Computed values

Compound	Symmetry	System	Functional	Remark	Result
Al<sub>2</sub>La<sub>2</sub>Se	#166	(11-20)-oriented surface, 8.7 Å film	SevenNet-0 (machine-learned potential)	-	E<sub>surf</sub> 0.87 J/m2
Co<sub>4</sub>Ni	#87	(110)-oriented surface, 3.9 Å film	PBEsol+SOC	-	E<sub>surf</sub> 3.08 J/m2
CdSeTe<sub>4</sub>Zn<sub>4</sub>	#160	(11-20)-oriented surface, 4.3 Å film	DFT-HSE06	-	theoretical E<sub>g</sub> (direct) 3.118 eV
Pb<sub>2</sub>SSe<sub>2</sub>Sn	#164	-	DFT-r2SCAN	-	a 4.284 angstrom; cell parameter along the c axis 10.49 angstrom; D<sub>calc</sub> 7.198 g/cc; average nearest-neighbour interatomic distance 3.005 angstrom; shortest interatomic contact 2.997 angstrom
Cr<sub>2</sub>Mg<sub>2</sub>O<sub>7</sub>	#12	(110)-oriented surface, 4.9 Å film	r²SCAN+rVV10	-	net spin moment 0.18 μB/atom
AgAu<sub>9</sub>Mg<sub>2</sub>	#123	Cd substituting for Mg, 1 in 4	vdW-DF-C09	-	average DOS within approximately ±0.4 eV of the Fermi level 0.280 states/eV per atom
Y5SnTe4	I4/m	neutral Y vacancy (next to 2 Sn and 4 Te), 30-atom cell	DFT-r2SCAN	-	average outward movement of the atoms coordinating the defect site -0.028 angstrom; maximum atomic displacement in the host lattice 0.043 angstrom
BaCaSr<sub>3</sub>Zn	#139	-	r²SCAN+SOC	-	E<sub>form</sub> -0.05 eV atom⁻¹
AgCa<sub>5</sub>	#12	(100)-oriented surface, 12.1 Å film	DFT-r2SCAN	-	average nearest-neighbour interatomic distance 3.288 angstrom; height difference between the highest and lowest nuclei in the film 9.991 angstrom; shortest interatomic contact 3.076 angstrom
AlCu<sub>4</sub>Zn<sub>4</sub>	#139	Au substituting for Zn, 1 in 12	DFT-r2SCAN	-	ΔE<sub>sub</sub> -0.31 eV
tetragonal BaO<sub>3</sub>Ti	#99	W substituting for Ti, 1 in 8	DFT-r2SCAN	doubtful: the moment doesn't fit the electron count, so bands are partly filled on this k-mesh	total spin magnetic moment of the cell 0.889 μB; largest single-site spin moment (m<sub>max</sub>) 0.181 μB
CKO<sub>5</sub>Pu	#194	neutral vacancy on the K sublattice, 48-atom cell	vdW-DF2	-	total spin magnetic moment of the cell 17 μB; largest single-site spin moment (m<sub>max</sub>) 3.012 μB
Hf<sub>3</sub>Te<sub>8</sub>V	#166	sheet, 2 layers	DFT (LDA)	-	WF 5.02 eV
C<sub>2</sub>Hf<sub>4</sub>InMg	#187	Hg substituting for In, 1 in 4	r²SCAN+SOC	-	average DOS within approximately ±0.4 eV of the Fermi level 0.457 states/eV per atom
Bi2Al4O9	Pbam	Zr substituting for Bi, 1 in 4	DFT-r2SCAN	-	a 7.580 angstrom; cell length b 8.161 angstrom; cell parameter along the c axis 5.704 angstrom; avg. dopant–NN distance (4 neighbors) 2.106 angstrom; ΔV/V (per-atom volumes) -1.478 %
Ag<sub>6</sub>Cu	#166	neutral Cu interstitial, 28-atom cell	DFT-PBEsol	-	average DOS within approximately ±0.4 eV of the Fermi level 0.260 states/eV per atom
In2AlNP2	Imm2	(010) surface, 9.8 Å film	HISS	-	theoretical band gap E<sub>g</sub> 1.11 eV
BaLa<sub>4</sub>	#139	(101)-oriented surface, 3.7 Å film	DFT-HSE06	-	WF 2.76 eV
Al<sub>5</sub>CoCuNiPt<sub>2</sub>	#38	-	DFT (LDA)	doubtful: it includes the strain energy of another functional's geometry	E<sub>form</sub> -0.69 eV atom⁻¹
AlIn<sub>2</sub>Sb<sub>3</sub>	#36	-	DFT-HSE06	-	average DOS within approximately ±0.4 eV of the Fermi level 0.287 states/eV per atom
AuPd<sub>4</sub>Sc<sub>5</sub>	#123	(101)-oriented surface, 12.8 Å film	DFT-HSE06	-	theoretical band gap E<sub>g</sub> 0.00 eV
GaO<sub>8</sub>RuSr<sub>4</sub>	#65	Na substituting for Sr (site 2 of 2), 25% Na	r²SCAN+D3(BJ)-ATM	not the ground state	total spin magnetic moment of the cell 2 μB; largest single-site spin moment (m<sub>max</sub>) 1.248 μB
Al<sub>8</sub>Au<sub>4</sub>CaSi	#99	neutral vacancy on the Au sublattice (site 3 of 4), 28-atom cell, from the pure elements	DFT-PBEsol	-	formation energy 2.94 eV
B<sub>2</sub>CRh<sub>2</sub>Y	#139	(100)-oriented surface, 5.6 Å film	DFT (LDA)	-	theoretical band gap E<sub>g</sub> 0.00 eV
Pd<sub>2</sub>PtZn<sub>3</sub>Zr<sub>3</sub>	#189	-	DFT-PBEsol	without LO-TO splitting	highest Γ-point phonon frequency 210 cm^-1
AuBr<sub>4</sub>Cl<sub>2</sub>CuRb<sub>2</sub>	#139	(100)-oriented surface, 14.8 Å film	DFT-HSE06	doubtful: it includes the strain energy of another functional's geometry	E<sub>surf</sub> 0.09 J/m2
CuF<sub>6</sub>NaSr	#149	-	PBEsol+U+D3(BJ)	-	largest single-site spin moment (m<sub>max</sub>) 1.128 μB
AuPt<sub>5</sub>V<sub>4</sub>	#123	-	DFT-PBEsol	-	bulk modulus B<sub>0</sub> 253 GPa
RhV	-	(001) film, about 13 Å thick (on the ordered crystal's own axes), with Pd for the outermost Rh	DFT-PBEsol	-	average DOS within approximately ±0.2 eV of the Fermi level 0.971 states/eV per atom
YScIn2N4	P2/m	neutral Y-on-Sc antisite, 32-atom cell	HSEsol	-	theoretical largest eigenvalue gap in the neighborhood of the Fermi level 2.898 eV; theoretical HOMO-LUMO energy gap ΔE<sub>HL</sub> 2.898 eV
C<sub>2</sub>Hf<sub>3</sub>N<sub>2</sub>Zr	#160	(11-20)-oriented surface, 8.1 Å film	HISS	-	WF 2.93 eV
Al3PAsSb	C2221	-	DFT-r2SCAN	-	E<sub>form</sub> -0.51 eV atom⁻¹